Calculated properties

According to DFT-HSE06, Y$_3$RhZn$_2$ [#123] has a cell volume per atom of 22.0 Å³ per atom.

According to MACE-MPA-0+D3(BJ) (machine-learned potential), rubidium potassium gold phosphide (RbK4AuP2) [No. 166] has a cell volume per atom of 28.9 Å³ per atom.

At the HSEsol level, NbRuIrCo [#47] shows a bulk modulus B$_0$ of 324 GPa.

At the DFT-HSE06 level, SrRuTeO$_6$ [#149] shows a total magnetic moment per atom of 0.22 μB/atom.